Computed values

Formula; Space group; System; Functional; Remark; Result; lab value
CoPt3O6; Cmmm; element: Co; harmonic phonons (r2SCAN+U, with PBEsol+U's Born charges); -; "lowest optical phonon at Γ (negative if imaginary) by r2SCAN+U 111 cm⁻¹; highest phonon at Γ without the LO shift by r2SCAN+U 737 cm⁻¹; lowest phonon among the waves that double the cell (negative if imaginary) by r2SCAN+U 51 cm⁻¹; most imaginary phonon (negative, or 0 if there is none) by r2SCAN+U 0 cm⁻¹; top of the phonon spectrum by r2SCAN+U 776 cm⁻¹; mean phonon frequency by r2SCAN+U 395 cm⁻¹"; -
ZrCuB; Cmcm; -; r2SCAN meta-GGA; -; "density 7.15 g/cm³; energy above competing phases 30 meV/atom; cohesive energy 5.84 eV/atom; states at Fermi level 0.27 per eV per atom"; -
KNdO2; R-3m; -; HSE06 hybrid DFT; 4f levels left out; calculated band gap 5.17 eV; -
ZrO2; Pca21; -; GGA-PBE; -; calculated band gap 3.85 eV; ZrO2 (phase not stated): band gap 5.8 eV (gate oxide)
claudetite II (As2O3); P21/c; -; r2SCAN+D4; -; "density 4.02 g/cm³; energy above competing phases 10 meV/atom"; density 4020 kg/m³, or 4.02 g/cm³ (monoclinic (claudetite II))
Ni3Ti2O8; C2/m; -; r2SCAN+U; -; magnetic moment 0.00 μB/atom; -
ScRh3C; Pm-3m; -; r2SCAN meta-GGA; -; "density 9.01 g/cm³; cohesive energy 6.14 eV/atom; states at Fermi level 0.09 per eV per atom"; -
Cs2CaCl4; I4/mmm; -; HSE06 hybrid DFT; -; calculated least direct gap 6.53 eV; -
LuOF; P4/nmm; -; r2SCAN+rVV10; -; formation energy -4.17 eV/atom; -
elpasolite K2NaAlF6; -; -; r2SCAN meta-GGA; -; formation energy -3.47 eV/atom; -
GaAlO3; R-3; -; r2SCAN meta-GGA; -; formation energy -2.69 eV/atom; -
(SOBr2)(SO2Cl2); P1; -; r2SCAN+D4; -; formation energy -0.65 eV/atom; -
Mn2(SO4)3; P21/c; -; r2SCAN+U; -; calculated least direct gap 1.27 eV; -
Nb2RuSi; Cmmm; -; r2SCAN meta-GGA; -; magnetic moment 0.00 μB/atom; -
CoMnO4; I41md; -; a study of an altermagnet's splitting in HSE06 (with r2SCAN+U's k-mesh correction); from a coarse k-mesh; mean altermagnetic splitting in HSE06 0.054 eV; -
Mg2Ni3Ga; P-3m1; NM calculation; r2SCAN meta-GGA; -; "density 6.34 g/cm³; cohesive energy 3.60 eV/atom; states at Fermi level 0.60 per eV per atom"; -
TlAg3Te2; Ama2; -; GGA-PBE; -; formation energy -0.11 eV/atom; -
Sc2Ni2Pb; P4/mbm; -; r2SCAN meta-GGA; -; "shear modulus 40 GPa; Young's modulus 107 GPa"; -
CsAgH2; I4/mcm; -; a fit to the RPA's screening (on r2SCAN's bands); -; inverse range of the screening 1.15 Å⁻¹; -
Li4Ni3ScO8; R-3m; -; r2SCAN meta-GGA; -; formation energy -1.93 eV/atom; -
Rb2Te; I4/mmm; -; GGA-PBE; -; "density 3.73 g/cm³; energy above competing phases 126 meV/atom; cohesive energy 2.21 eV/atom"; Rb2Te (phase not stated): density 3.62 g/cm³ (pycnometric)
LiCuCl4; P-1; -; r2SCAN+rVV10; -; formation energy -1.05 eV/atom; -
Na2Cr2TiO6; Cm; -; r2SCAN+U; -; magnetic moment 0.00 μB/atom; -
CsClO4; Cmcm; -; HSE06 hybrid DFT; -; calculated least direct gap 7.73 eV; -
Hf2Pd2In; P42/mnm; NM calculation; r2SCAN meta-GGA; -; volume 18.9 Å³/atom; -
UPt2GaGe; Cmme; -; r2SCAN meta-GGA; -; magnetic moment 0.00 μB/atom; -
EuNi2Ru2B4; P-4; -; GGA-PBE; -; volume 11.7 Å³/atom; -
Na2MnO2; Cccm; -; r2SCAN meta-GGA; -; formation energy -1.58 eV/atom; -
TiCl3; P-1; -; r2SCAN+rVV10; -; "density 2.75 g/cm³; energy above competing phases 84 meV/atom; cohesive energy 4.11 eV/atom"; "TiCl3 (hexagonal): density 2.64 g/cm³ (298 K); TiCl3 (phase not stated): cohesive energy 3.93 eV per atom (heats of formation)"
U2Rh3Si; R-3m; -; GGA-PBE; -; magnetic moment 0.53 μB/atom; -
Y2ZrPt2; P4/mbm; -; r2SCAN meta-GGA; -; volume 22.7 Å³/atom; -
Ag2TiBr6; C2/m; -; rev-vdW-DF2; -; volume 27.6 Å³/atom; -